Simulation summary

When the copper gold selenide Cu2Au2Se7 (P-1) is calculated with r2SCAN+rVV10, the minimum copper–selenium bond distance d_min is 2.34 Å and the minimum gold–selenium bond distance d_min is 2.48 Å. We ran DFT-r2SCAN on intermetallic ScAu2Al2 (I4/mmm) and found that its Sc 3d PDOS per atom integrated over occupied states is 1.7, its DOS-weighted average of E − E_F over occupied Sc 3d states is -1.84 eV, its Au 5d PDOS per atom integrated over occupied states is 9.6, its DOS-weighted average of E − E_F over occupied Au 5d states is -5.65 eV, its Al 3p PDOS per atom integrated over occupied states is 2.4 and its DOS-weighted average of E − E_F over occupied Al 3p states is -3.95 eV. We ran DFT-r2SCAN on the 121Sb Mössbauer spectrum of LaSb2O6 (P-31m) and found that its Sb Mössbauer shift δ (w.r.t. InSb) is 2.70 mm/s, its Sb Mössbauer quadrupole coupling constant e²qQ is -2.00 mm/s, its main component V_zz of the EFG tensor at Sb is 4.56 ×10²¹ V/m² and its electric field gradient asymmetry η at the antimony nucleus is 0.00. We ran DFT-r2SCAN on intermetallic SrMgZn2 (Pnma) and found that its E_form is -0.19 eV per atom. When Tutton salt Rb2Mn(SeO4)2·6H2O is calculated with r2SCAN+U, the mean atomic volume is 11.9 A^3/atom. When the thallium technetium fluoride Tl3TcF7 (Cm) is calculated with r2SCAN+rVV10, the mean Tc spin magnetic moment including the spin polarization it induces is 3 Bohr magnetons. We ran r2SCAN+rVV10 on SnSbSe3 (R3m) and found that its Sn 5s partial density of states at the Fermi level per eV per Sn atom is 0.60, its Sn 5p partial density of states at the Fermi level per eV per Sn atom is 0.11, its Sb 5s partial density of states at the Fermi level per eV per Sb atom is 0.14, its Sb 5p partial density of states at the Fermi level per eV per Sb atom is 0.17 and its Se 4p partial density of states at the Fermi level per eV per Se atom is 0.57. When the titanium molybdenum carbide Ti2MoC2 (C2/m) is calculated with DFT-r2SCAN, the elastic stiffness C44 is 83.8 GPa, the elastic stiffness C55 is 89.7 GPa, the elastic stiffness C66 is 105 GPa, the elastic stiffness C15 is 75.9 GPa, the elastic stiffness C25 is 47.0 GPa and the elastic stiffness C35 is -3.6 GPa.